crystal; system; method; remark; BE of occupied level 9 (levels counted from the highest, degeneracies grouped) [eV]; BE of occupied level 10 (levels counted from the highest, degeneracies grouped) [eV]; BE of occupied level 11 (levels counted from the highest, degeneracies grouped) [eV]
gaseous AsO2Cl; name: chlorodioxoarsenic; G0W0@ωB97X-D3(BJ)//ωB97X-D3(BJ); not checked against measurements; 27.2; 30.2; 31.6